Simulation summary

Task: estimate the LAK on r2SCAN geometries result for an In atom (bonded to 5 O; 2.84 Å from the defect) at interstitial H (charge +1; as a hydroxyl; nearest metals Ga at 2.4 Å, Ga at 2.6 Å, In at 2.7 Å, In at 2.8 Å and Ga at 2.9 Å) in melt-quenched amorphous InGaZnO4 (quench rate 270 K/ps) (remark: such values missed their lab check, which had only other elements; a learned potential made the glass).
Answer: ¹¹⁵In C_Q 262 MHz

Q: What does r2SCAN give for an In atom (bonded to 5 O; 3.72 Å from the defect) at an O vacancy holding one H (charge +1; as H on metal; the missing O was bonded to 1 In, 1 Ga and 1 Zn; nearest metals Zn at 1.8 Å, Ga at 2.0 Å, In at 2.7 Å, Zn at 3.3 Å and Zn at 3.4 Å) in amorphous In-Ga-Zn oxide (In:Ga:Zn = 5:1:6) (remark: such values missed their lab check, which had only other elements; a learned potential made the glass)?
A: The ¹¹⁵In C_Q is -258 MHz and the EFG asymmetry parameter η is 0.61.

Task: estimate the HSE06 on r2SCAN geometries result for an In atom (bonded to 5 O; 3.58 Å from the defect) at interstitial H (charge -1; as H on metal; nearest metals In at 1.9 Å, In at 1.9 Å, Zn at 3.5 Å, Zn at 3.5 Å and In at 3.6 Å) in amorphous In-Ga-Zn oxide (In:Ga:Zn = 4:2:3) (remark: such values missed their lab check, which had only other elements; a learned potential made the glass; usually not the lowest form at this charge; includes a lasting rearrangement of the glass).
Answer: ¹¹⁵In C_Q 345 MHz

Task: estimate the LAK on r2SCAN geometries result for an In atom (bonded to 4 O at 1.99 to 2.17 Å) in amorphous In-Ga-Zn oxide (In:Ga:Zn = 3:2:1) (defect-free, quenched sample 2) (remark: such values missed their lab check, which had only other elements; a learned potential made the glass).
Answer: ¹¹⁵In C_Q -338 MHz

Q: What does r2SCAN with semicore states give for an In atom (bonded to 6 O at 2.10 to 2.44 Å) in a-In–Ga–Zn–O with cation ratio In:Ga:Zn = 2:1:1 (quenched sample no. 4, free of defects) (remark: such values missed their lab check, which had only other elements; a learned potential made the glass)?
A: The ¹¹⁵In C_Q is -188 MHz.

Q: What does r2SCAN give for an In atom (bonded to 6 O; 3.46 Å from the defect) at interstitial H (charge -1; as a hydroxyl; nearest metals In at 2.6 Å, In at 2.6 Å, In at 3.2 Å, Ga at 3.2 Å and In at 3.3 Å) in amorphous In-Ga oxide (In:Ga = 3:1) (remark: such values missed their lab check, which had only other elements; a learned potential made the glass; it may ionize in a larger cell; metals trap two of the electrons, and in HSE06 such forms are almost never as stable as charge +1)?
A: The ¹¹⁵In C_Q is -195 MHz and the EFG asymmetry parameter η is 0.65.

Task: estimate the LAK on r2SCAN geometries result for an In atom (bonded to 5 O at 2.05 to 2.23 Å) in a-In–Ga–Zn–O with cation ratio In:Ga:Zn = 5:1:3 (quenched sample no. 3, free of defects) (remark: such values missed their lab check, which had only other elements; a learned potential made the glass).
Answer: ¹¹⁵In C_Q -161 MHz

Q: What does r2SCAN give for an In atom (bonded to 6 O; to 5 O without the defect; 2.90 Å from the defect) at interstitial H (charge +1; as a hydroxyl; nearest metals In at 2.5 Å, In at 2.6 Å, In at 2.8 Å, In at 2.9 Å and In at 2.9 Å) in amorphous In-Ga-Zn oxide (In:Ga:Zn = 10:1:1) (remark: such values missed their lab check, which had only other elements; a learned potential made the glass; the structure isn't a minimum in HSE06; includes a lasting rearrangement of the glass)?
A: The ¹¹⁵In C_Q is -381 MHz and the EFG asymmetry parameter η is 0.47.

Q: What does r2SCAN with semicore states give for an In atom (bonded to 6 O at 2.08 to 2.30 Å) in amorphous In-Ga oxide (In:Ga = 2:1) (defect-free, quenched sample 2) (remark: such values missed their lab check, which had only other elements; a learned potential made the glass; the sign means little, as η is near 1)?
A: The ¹¹⁵In C_Q is -157 MHz.

Q: What does r2SCAN give for an In atom (bonded to 5 O at 2.08 to 2.27 Å) in amorphous In-Ga-Zn oxide (In:Ga:Zn = 1:2:1) (defect-free, quenched sample 3) (remark: such values missed their lab check, which had only other elements; a learned potential made the glass; the sign means little, as η is near 1)?
A: The ¹¹⁵In C_Q is -111 MHz and the EFG asymmetry parameter η is 0.96.

Q: What does LAK on r2SCAN geometries give for an In atom (bonded to 5 O; 3.30 Å from the defect) at an O vacancy holding two H (charge 0; as two H on metals; the missing O was bonded to 4 In; nearest metals In at 1.9 Å, In at 2.2 Å, In at 2.4 Å, In at 2.4 Å and Ga at 3.4 Å) in a-In–Ga–Zn–O with cation ratio In:Ga:Zn = 3:1:2 (remark: such values missed their lab check, which had only other elements; a learned potential made the glass)?
A: The ¹¹⁵In C_Q is -119 MHz.

Q: What does r2SCAN give for an In atom (bonded to 5 O; 3.47 Å from the defect) at an O vacancy holding one H (charge +1; as H on metal; the missing O was bonded to 3 In; nearest metals In at 2.1 Å, In at 2.3 Å, In at 2.5 Å, In at 3.1 Å and In at 3.2 Å) in amorphous indium-zinc oxide (5:1 In:Zn) (remark: such values missed their lab check, which had only other elements; a learned potential made the glass)?
A: The ¹¹⁵In C_Q is 126 MHz and the EFG asymmetry parameter η is 0.86.

Task: estimate the r2SCAN result for an In atom (bonded to 6 O at 2.04 to 2.30 Å) in a-In–Ga–Zn–O with cation ratio In:Ga:Zn = 1:1:2 (quenched sample no. 2, free of defects) (remark: such values missed their lab check, which had only other elements; a learned potential made the glass).
Answer: ¹¹⁵In C_Q -300 MHz and EFG asymmetry parameter η 0.59

Task: estimate the r2SCAN result for an In atom (neighbours O at 2.06, 2.25, 2.26, 2.27 and 2.29 Å; H at 1.83 Å; nearest metal Zn at 3.12 Å; 1.83 Å from the defect) at interstitial H (charge -1; as H on metal; nearest metals In at 1.8 Å, In at 2.0 Å, In at 2.9 Å, In at 3.0 Å and Ga at 3.0 Å) in a-In–Ga–Zn–O with cation ratio In:Ga:Zn = 4:1:1 (remark: such values missed their lab check, which had only other elements; a learned potential made the glass; usually not the lowest form at this charge).
Answer: ¹¹⁵In C_Q -333 MHz and EFG asymmetry parameter η 0.26

Task: estimate the r2SCAN result for an In atom (neighbours O at 2.09, 2.23, 2.24, 2.34 and 2.58 Å; H at 1.83 Å; nearest metal In at 3.19 Å; 1.83 Å from the defect) at an O vacancy holding one H (charge -1; as H on metal; the missing O was bonded to 3 In; nearest metals In at 1.4 Å, In at 1.9 Å, In at 2.3 Å, In at 3.1 Å and In at 3.8 Å) in amorphous In2O3 (a-In2O3) (remark: such values missed their lab check, which had only other elements; a learned potential made the glass; metals trap two of the electrons, and in HSE06 such forms are almost never as stable as charge +1; the sign means little, as η is near 1).
Answer: ¹¹⁵In C_Q 321 MHz and EFG asymmetry parameter η 0.90

Task: estimate the r2SCAN with semicore states result for an In atom (bonded to 5 O at 2.05 to 2.24 Å) in amorphous In-Ga-Zn oxide (In:Ga:Zn = 2:2:1) (defect-free, quenched sample 2) (remark: such values missed their lab check, which had only other elements; a learned potential made the glass; the sign means little, as η is near 1).
Answer: ¹¹⁵In C_Q 174 MHz